DFT results

Crystal; Space group; System; Functional; Remark; Highest-frequency Γ mode without LO–TO splitting [cm⁻¹]
PbFCl-type LaSeF; -; -; PBEsol; without LO-TO splitting; 290
Ti4Co7Ni; P2/m; -; r2SCAN; without LO-TO splitting; 389
In2AlAsSb2; P3m1; (0001) plane strained biaxially by +2%; PBEsol; without LO-TO splitting; 332
TiNbSi; P4/nmm; -; HISS; without LO-TO splitting; 408
MgInBr2Cl; P4/mmm; +3% uniaxial deformation along [110], cell otherwise fixed; SevenNet-0 (machine-learned potential); without LO-TO splitting; 269
Sn4Se3Te; R-3m; (0001) plane strained biaxially by +1.5%; PET-OMat-S (machine-learned potential); without LO-TO splitting; 146
La2NiGa; P4/mmm; -; PBEsol; without LO-TO splitting; 130
FrRb3I4; Cmmm; -; PBEsol; without LO-TO splitting; 80